Computed values

| formula | experiment | method | density [g/cm³] | energy above competing phases [meV/atom] | cohesive energy [eV/atom] |
|---|---|---|---|---|---|
| orthorhombic HgO | density = 11.1 g/cm³ (montroydite, orthorhombic, 277 K), cohesive energy = 2.0619 eV per atom (rhombic, 0 K) | r2SCAN+rVV10 | 11.23 | -417 | 2.24 |